Calculated properties

[GGA-PBEsol] WOs2Ga (space group P4/mmm): DOS near E_F (about ±0.2 eV) = 0.518 states/eV per atom, average v_F = 5.874 10⁵ m/s, polycrystalline shear modulus in the Voigt-Reuss-Hill approximation = 120.5 GPa, isotropic Young's modulus in the Voigt–Reuss–Hill (VRH) scheme = 320.4 GPa, elastic stiffness coefficient c11 = 442.0 GPa, elastic stiffness coefficient c12 = 216.9 GPa
[r²SCAN] IrGa (space group R-3m): DOS near E_F (about ±0.2 eV) = 0.581 states/eV per atom, average v_F = 6.552 10⁵ m/s, ΔE (vs. Pnma phase) = 55.76 meV atom⁻¹
[WC] W2Zr2N3 (space group C2/m, no. 12): DOS near E_F (about ±0.2 eV) = 0.254 states/eV per atom
[r²SCAN] Sc4SnTe4 (space group C2/m): DOS near E_F (about ±0.2 eV) = 0.125 states/eV per atom